Simulation summary

Compound & System & Theory & Remark & Result \\
\hline
TiN(111) ending in a complete oxygen layer at the would-be nitrogen sites, with every third O atom bonded to H & inhibitor layer of 3-hexyne (bound by hexyne + H* → C6H11*), surface cell area 1.62 nm² & optB88-vdW//r²SCAN+rVV10 & r2SCAN+rVV10 missed its lab check on layers' densities and losses & saturation packing density, limited by available sites or by a loss of over 0.5 eV in energy gain relative to the first molecule 3.1 molecules per nm² \\
amorphous Al$_{2}$O$_{3}$ slab terminated by 7.2 F per nm² & reaction F* + Hf(MeCp)2Me(OMe) → OMe* + Hf(MeCp)2MeF (Hf(MeCp)2Me(OMe) = methoxo(methyl)bis(methylcyclopentadienyl)hafnium), at a gas pressure of 10 Pa, in a 2.22 nm² simulation cell & transition-state theory on rev-vdW-DF2//r²SCAN+rVV10 & not checked against measurements; one patch of a glass that a learned potential made; the slab has a lower form & E$_{a}$,des of the gaseous product at 250 °C (Arrhenius) 0.97 eV; common logarithm of k$_{des}$ in s⁻¹ for the volatile product at 250 °C 9.9 \\
a-WO$_{3}$ with 4.1 OH/nm² (W native oxide model) & reaction [C2H5O]* + MoCl5 → Cl* + [C2H5O]MoCl4 at a full inhibitor layer of ethanol (bound by EtOH + OH* → C2H5O* + H2O; 3.4 per nm²), surface cell area 1.46 nm² & r²SCAN+rVV10 & not checked against measurements; a higher saddle may lie on the way; an unconfirmed saddle; one patch of a glass that a learned potential made & apparent activation energy relative to the separated reactants 0.84 eV; activation barrier from the adsorbed state 1.93 eV \\
4H-SiC(0001) with 1 ML of H (one atop each surface Si) & bis(ethylbenzene)molybdenum adsorbed, surface cell area 0.98 nm² & optB88-vdW//r²SCAN+rVV10 & not checked against measurements; a structure isn't fully relaxed; crowded by its periodic images; on the hexagonally stacked one of this polytype's two terraces & adsorption energy for molecular (undissociated) adsorption, negative if favourable -1.02 eV \\
bare Ru(0001) & tetraisopropoxohafnium adsorbed on a full inhibitor layer of (dimethylamino)trimethylsilane (bound by SiMe3(NMe2) → SiC5H14N* + ½ H2; 1.9 per nm²), 1.57 nm² cell & r²SCAN+rVV10 & not checked against measurements & adsorption energy for molecular (undissociated) adsorption, negative if favourable -0.86 eV \\
native oxide of Co metal (wurtzite CoO(0001) model, 5.7 bridging OH groups per nm²) & MoO2Cl2 adsorbed on a full inhibitor layer of 3-hexyne (bound by hexyne + H* → C6H11*; 2.8 per nm²), surface cell area 1.40 nm² & rev-vdW-DF2//r²SCAN+rVV10 & not checked against measurements; this method nearly closes the oxide's gap & adsorption energy for molecular (undissociated) adsorption, negative if favourable -0.48 eV \\
(0001)-oriented hexagonal La$_{2}$O$_{3}$ with a hydroxyl-terminated surface carrying 10.0 OH sites per nm² & reaction O-H* + HfCl4 → O-HfCl3* + HCl at a full inhibitor layer of aniline (bound by aniline + OH* → C6H6N* + H2O; 3.3 per nm²), less one molecule per cell,, at a gas pressure of 10 Pa, in a 1.20 nm² simulation cell & transition-state theory on ωB97M-V//r²SCAN+rVV10 & not checked against measurements; from a constrained structure, not a true saddle; the slab has a lower form; the surface has many forms, and lower ones may exist; the true top may be higher; with estimated vibrations & log₁₀ of the net reaction rate per surface site (s⁻¹) at 150 °C, side reactions ignored 4.2; log₁₀ of the net reaction rate per surface site (s⁻¹) at 250 °C, side reactions ignored 4.1; log₁₀ of the net reaction rate per surface site (s⁻¹) at 350 °C, side reactions ignored 4.1 \\
disordered RuO2 layer on Ru(0001), with 3.8 OH per nm² (a model of ruthenium's native oxide) & dimethylbis(methylcyclopentadienyl)hafnium adsorbed, 1.57 nm² cell, gas at 10 Pa & transition-state theory on rev-vdW-DF2//r²SCAN+rVV10 & not checked against measurements; its electronic state is in doubt; one patch of a glass that a learned potential made & log10 of the fractional coverage of physisorbed or chemisorbed intact molecules in equilibrium with the gas at 250 °C, not counting reactions -6.3 \\
clean cobalt (0001) surface & reaction CoCp(CO)2 → Co(CO)2* + C5H5* (CoCp(CO)2 = dicarbonyl(cyclopentadienyl)cobalt) at a full inhibitor layer of acetylacetone (enol) (bound by Hacac → C5H7O2* + ½ H2; 2.7 per nm²), less one molecule per cell,, surface cell area 1.47 nm² & optB88-vdW//r²SCAN+rVV10 & not checked against measurements; from a constrained structure, not a true saddle; other bonds change too & apparent activation energy relative to the separated reactants -1.04 eV; activation barrier from the adsorbed state 1.06 eV; change in transition-state energy on inhibition, inhibited minus uninhibited, most favourable site on each surface 1.03 eV \\
hydroxylated monoclinic HfO$_{2}$($\bar{1}$11) slab with a terminal OH density of 2.3 nm⁻² and a bridging OH density of 2.3 nm⁻² & reaction O-H* + RuCp2 → O-Ru(C5H5)* + CpH (RuCp2 = bis(cyclopentadienyl)ruthenium), surface cell area 1.31 nm² & rev-vdW-DF2//r²SCAN+rVV10 & not checked against measurements; the reference surface relaxed to a lower form & reaction energy from the separated reactants to the adsorbed products 0.70 eV; reaction energy between isolated reactants and isolated products 2.11 eV; ΔE$_{r}$ for non-interacting reactants going to non-interacting products, with the surface annealed 0.90 eV; energy required to desorb the gaseous product 1.41 eV \\
bare W-terminated (0001) surface of WC & reaction MoO2Cl2 → MoOCl* + O* + Cl* (in which further bonds part too), surface cell area 0.88 nm² & RPBE//r²SCAN+rVV10 & not checked against measurements; other bonds change too & energy of the adsorbed products relative to the separated reactants, with surface annealing -3.51 eV \\
clean TiSi$_{2}$(001) with the C54 structure & reaction C5H13O2Si* + H2O → C5H14O2Si + OH* at a full inhibitor layer of trimethoxy(propyl)silane (bound by Si(nPr)(OMe)3 → SiC5H13O2* + CH3O*; 1.3 per nm²), surface cell area 1.57 nm² & RPBE//r²SCAN+rVV10 & r2SCAN+rVV10 missed its lab check on layers' densities and losses; the slab has a lower form & activation barrier from the adsorbed state 0.68 eV; apparent activation energy relative to the separated reactants 0.12 eV; reaction energy from the separated reactants to the adsorbed products -0.65 eV; reaction energy between isolated reactants and isolated products -0.98 eV; energy required to desorb the gaseous product -0.33 eV \\